Calculated properties

1. CaMg5Cu2 in Immm: r2SCAN bulk modulus B0 44 GPa
2. SrRh₂Sn₂ in P4/nmm: r2SCAN interband contribution to ε2 at 0.5 eV 99, interband contribution to ε2 at 0.75 eV 50, interband contribution to ε2 at 1 eV 38, interband contribution to ε2 at 1.25 eV 29, interband contribution to ε2 at 1.5 eV 19, interband contribution to ε2 at 2 eV 12